A (010)-oriented surface of yttrium scandium indium nitride (YScIn$_2$N$_4$) [C2/m, no. 12] (5.0 Å thick film) was studied in DFT-PBE, where its E$_{vac}$ − E$_F$ equals 3.80 eV.
A (001)-oriented surface of titanium tantalum silicide (TiTaSi$_4$) [P2/c, no. 13] (8.3 Å thick film) was studied in DFT-PBEsol, where its E$_{vac}$ − E$_F$ equals 4.29 eV.
Within DFT-PBEsol, a (11-20)-oriented surface of Pd-Au compound PdAu [P-6m2, no. 187] (4.2 Å thick film) is found to have an E$_{vac}$ − E$_F$ of 5.15 eV.
A (110)-oriented surface of Pb-Bi compound PbBi [P4/mmm, no. 123] (12.5 Å thick film) was studied in r2SCAN+SOC, where its E$_{vac}$ − E$_F$ equals 3.83 eV.
Within DFT-PBE, a (111)-oriented surface of NaTl-type LiCd (3.9 Å thick film) (remark: doubtful: the k-mesh, or the interpolation on it, may be too coarse) is found to have an E$_{vac}$ − E$_F$ of 3.05 eV.